Simulation summary

EAM (force field) run on CoPt4Ni (space group P4/mmm) finished: shear modulus (Hill average) = 68.31 GPa, Young's modulus (Hill average) = 187.4 GPa, elastic constant C11 = 360.6 GPa, elastic constant C12 = 185.3 GPa, elastic constant C13 = 214.3 GPa, elastic constant C33 = 266.1 GPa
GGA-PBEsol run on MnReGa2Si2 (space group Imma) finished: shear modulus (Hill average) = 139.1 GPa, Young's modulus (Hill average) = 337.6 GPa, highest zone-centre vibration of the computed cell = 445.5 cm⁻¹, energy of mixing from ReGaSi and MnGaSi in the P4/nmm structure = 25.49 meV/atom, Poisson's ratio (Hill average) = 0.213, longitudinal speed of sound in a polycrystal = 6.382 km/s
MACE-MPA-0+D3(BJ) (machine-learned potential) run on AlSbSiS (space group P3m1) finished: shear modulus (Hill average) = 12.35 GPa, Young's modulus (Hill average) = 32.92 GPa, elastic constant C11 = 73.21 GPa, elastic constant C12 = 24.89 GPa, elastic constant C13 = 23.31 GPa, elastic constant C33 = 32.15 GPa
GGA-PBEsol run on SnGeSi4 (space group P3m1) finished: shear modulus (Hill average) = 50.20 GPa, Young's modulus (Hill average) = 123.6 GPa, elastic constant C11 = 148.2 GPa, elastic constant C12 = 42.66 GPa, elastic constant C13 = 35.68 GPa, elastic constant C33 = 164.7 GPa
PET-OMat-S (machine-learned potential) run on TaVSiC3 (space group P3m1) finished: shear modulus (Hill average) = 65.89 GPa, Young's modulus (Hill average) = 177.6 GPa, elastic constant C11 = 323.8 GPa, elastic constant C12 = 128.6 GPa, elastic constant C13 = 129.7 GPa, elastic constant C33 = 329.3 GPa
PET-OMAD-S (machine-learned potential) run on Y2IrGa3 (space group Cm) finished: shear modulus (Hill average) = 42.56 GPa, Young's modulus (Hill average) = 111.1 GPa, Poisson's ratio (Hill average) = 0.305, longitudinal speed of sound in a polycrystal = 4.257 km/s, transverse speed of sound in a polycrystal = 2.255 km/s, elastic Debye temperature = 280.5 K
PET-OMAD-S (machine-learned potential) run on CdAlAsS (space group R3m) finished: shear modulus (Hill average) = 25.84 GPa, Young's modulus (Hill average) = 68.29 GPa, elastic constant C11 = 101.9 GPa, elastic constant C12 = 44.57 GPa, elastic constant C13 = 40.33 GPa, elastic constant C33 = 118.9 GPa
PET-MAD-S 1.6+D3(BJ) (machine-learned potential) run on FrKBr2 (space group R-3m) finished: shear modulus (Hill average) = 6.99 GPa, Young's modulus (Hill average) = 17.68 GPa, elastic constant C11 = 21.11 GPa, elastic constant C12 = 6.14 GPa, elastic constant C13 = 9.21 GPa, elastic constant C33 = 21.91 GPa
GGA-PBEsol run on Mg2AsH (space group R-3m) finished: shear modulus (Hill average) = 20.28 GPa, Young's modulus (Hill average) = 52.49 GPa, elastic constant C11 = 84.57 GPa, elastic constant C12 = 19.45 GPa, elastic constant C13 = 21.72 GPa
PET-OMat-S (machine-learned potential) run on CuNiGe3O8 (space group Cm) finished: shear modulus (Hill average) = 67.38 GPa, Young's modulus (Hill average) = 173.9 GPa, highest zone-centre vibration of the computed cell = 698.8 cm⁻¹, energy of mixing from Ni2Ge3O8 and Cu2Ge3O8 in the C2/m structure = 1.914 meV/atom, Poisson's ratio (Hill average) = 0.290, longitudinal speed of sound in a polycrystal = 6.392 km/s
GGA-PBEsol run on BaCaPI (space group R3m) finished: shear modulus (Hill average) = 17.82 GPa, Young's modulus (Hill average) = 45.11 GPa, elastic constant C11 = 59.05 GPa, elastic constant C12 = 19.08 GPa, elastic constant C13 = 20.72 GPa
PET-OMAD-S (machine-learned potential) run on TiTaW4 (space group Cmmm) finished: shear modulus (Hill average) = 82.24 GPa, Young's modulus (Hill average) = 220.5 GPa, Poisson's ratio (Hill average) = 0.341, longitudinal speed of sound in a polycrystal = 4.515 km/s, transverse speed of sound in a polycrystal = 2.219 km/s, elastic Debye temperature = 294.5 K